Computed values

tetragonal Co12 Y1 in I4/mmm / r2SCAN meta-GGA / plasma energy ħω_p: 4.43 eV / rms electron group velocity at E$_{F}$: 3.46 ×10⁵ m/s / bulk resistivity × electron mean free path: 11.8 ×10⁻¹⁶ Ω m² / lowest Drude plasma frequency: 4.37 eV / max. plasma freq.: 4.55 eV / ρλ product along the best axis: 11.8 ×10⁻¹⁶ Ω m²
rhombohedral Au1 P1 Sn2 in R3m / r2SCAN meta-GGA / Au 5d partial density of states at the Fermi level per eV per Au atom: 0.073 / Sn 5s partial density of states at the Fermi level per eV per Sn atom: 0.088 / Sn 5p partial density of states at the Fermi level per eV per Sn atom: 0.32 / P 3p partial density of states at the Fermi level per eV per P atom: 0.19
orthorhombic Cu10 Hf1 La1 in Pmmm / r2SCAN meta-GGA / unscreened free-carrier plasma energy ħω_p: 4.59 eV / lowest of the three principal unscreened plasma energies: 3.76 eV / lowest plasmon excitation energy: 12.09 eV / negative of the ratio of the real to the imaginary part of the permittivity at 633 nm: 0.49 / α$_{s}$ (opaque sample): 33 % / visible light transmittance of a 10 nm film: 35 %
hexagonal Ag1 In1 Zr1 in P-6m2 / r2SCAN meta-GGA / Im ε$_{inter}$ at ħω = 3 eV: 10 / Im ε$_{inter}$ at ħω = 5 eV: 12